r2SCAN meta-GGA predicts that ScCo2CP (Cmcm) has a 11 component of the elastic stiffness tensor in Voigt notation of 311 GPa, a 12 component of the elastic stiffness tensor in Voigt notation of 157 GPa, a 13 component of the elastic stiffness tensor in Voigt notation of 123 GPa, a 22 component of the elastic stiffness tensor in Voigt notation of 325 GPa, a 23 component of the elastic stiffness tensor in Voigt notation of 114 GPa and a 33 component of the elastic stiffness tensor in Voigt notation of 404 GPa. r2SCAN meta-GGA gives TbMn2 (Cmcm) a total magnetic moment μ_tot excluding 4f electrons of 0.02 μB per formula unit, a non-4f contribution to the magnetisation of 0.004 T and a percentage spin polarisation at E_F without 4f moments of 11. r2SCAN meta-GGA gives Ti6PdBi2 (P-62m) an average Bader charge of Ti of 1.00 e, an average Bader charge of Pd of -2.53 e and an average Bader charge of Bi of -1.73 e. r2SCAN+rVV10 gives TiTe3 (Cmcm) a λ_dip (reflectance) of 640 nm and a reflectance at the dip minimum of 43 %. r2SCAN+U gives KCuP3O9 (P1) a m(Cu) of 0.80 Bohr magnetons. r2SCAN+rVV10 predicts that Cd3(TeO3)2Br2 (C2/m) has a conduction-band density-of-states effective mass of 0.99 m0, a conduction band effective density of states N_c at 300 K of 2.5e+19 per cm³, an energy difference between the first and second conduction bands of 0.59 eV, an effective mass of a hole (m*_h) of 1.4 m0, a m_h* (DOS) of 2.1 m0 and a N_v at 300 K of 7.7e+19 per cm³. r2SCAN meta-GGA predicts that Ag2ZnSiO4 (I-4) has a n(Ag 4d) per atom summed over filled states of 9.9, a centre of gravity of the occupied Ag 4d states with respect to the top of the valence band of -1.76 eV, a n(Zn 3d) per atom summed over filled states of 9.9, a centre of gravity of the occupied Zn 3d states with respect to the top of the valence band of -4.73 eV, a n(Si 3p) per atom summed over filled states of 0.9 and a centre of gravity of the occupied Si 3p states with respect to the top of the valence band of -5.00 eV. r2SCAN meta-GGA predicts that LaRuAl11 (C2/m) has an average Bader charge of La of 1.28 e, an average Bader charge of Ru of -4.52 e and an average Bader charge of Al of 0.29 e. r2SCAN meta-GGA predicts that ScZrTi (P-6m2) has a Sc-3d N(E_F) per eV per Sc atom of 0.63, a Zr-4d N(E_F) per eV per Zr atom of 0.73 and a Ti-3d N(E_F) per eV per Ti atom of 1.05. r2SCAN meta-GGA gives TaPdCu4 (F-43m) a 11 component of the elastic stiffness tensor in Voigt notation of 318 GPa, a 12 component of the elastic stiffness tensor in Voigt notation of 143 GPa and a 44 component of the elastic stiffness tensor in Voigt notation of 93.0 GPa. r2SCAN meta-GGA gives TaPtSi (Pnma) a d_NN(Pt–Si) of 2.38 Å and a d_NN(Ta–Si) of 2.65 Å. r2SCAN+rVV10 predicts that Pt3Bi4 (C2/m) has an optical absorption per unit volume of a small spherical particle in water between 400 and 700 nm of 16 μm²/μm³ and an optical absorption per unit volume of a small spherical particle in water between 700 and 1350 nm of 3.4 μm²/μm³.